Calculated properties

Calculations on C7H5NO5 [No. 2] (+0.75% biaxial strain in the (001) plane) with rVV10 yield an electron band mass of 3.42 m0.